Computed values

HSE06 predicts that NiCu$_4$Al$_2$ in #160 has an electronic density of states near the Fermi level (within about 0.4 eV) of 0.269 states/eV per atom. r2SCAN gives a neutral Mg antisite on the Al site (site 1 of 2) in MgHf$_{12}$Al$_3$ in #123 (32-atom simulation cell) an electronic density of states near the Fermi level (within about 0.4 eV) of 0.754 states/eV per atom. HSE06 predicts that ScMo$_2$Al$_3$In in #42 has an electronic density of states near the Fermi level (within about 0.4 eV) of 0.361 states/eV per atom, a Voigt–Reuss–Hill shear modulus of 86.71 GPa, an aggregate Young's modulus Y (VRH) of 216.0 GPa, a Γ-point frequency of the computational cell's topmost phonon branch of 389.2 1/cm, an alloy formation enthalpy from the I4/mmm parent compounds ScMo$_2$Al$_4$ and ScMo$_2$In$_4$ of 19.91 meV atom⁻¹ and a Hill-averaged Poisson ratio of 0.246. PBEsol gives Ca$_2$ZnGa$_3$Al$_4$ in #115 an electronic density of states near the Fermi level (within about 0.4 eV) of 0.268 states/eV per atom.